| formula | system | functional | mean Hf-O bond length [angstrom] | mean Hf-N bond length [angstrom] | mean bridged Hf-Hf distance [Å] | closest intermolecular H···H contact [angstrom] | shortest intermolecular C···H distance [angstrom] | closest intermolecular C···C contact [angstrom] |
|---|---|---|---|---|---|---|---|---|
| solid Hf2(dmap)2(OiPr)6 | molecular crystal, space group P-1, 2 formula units per primitive cell, hypothetical packing copied from the Zr analogue, an ordered model of a disordered crystal | rev-vdW-DF2 | 2.090 | 2.510 | 3.256 | 2.06 | 2.88 | 3.65 |